Calculated properties

[HSE06 on r2SCAN+rVV10 geometries] O-deficient, Sc-doped monoclinic Hf0.5Zr0.5O2 (P21/c), 6.25% of cation sites holding Sc and 1.56% of O sites empty for charge neutrality, epitaxially strained to the (001) plane of the polar phase at +1% biaxial strain, in its own lowest-energy orientation, single Hf15Zr15Sc2O63 SQS (remark: not checked against measurements): total energy difference with respect to the Pca2_1 ferroelectric film = -58.4 meV per formula unit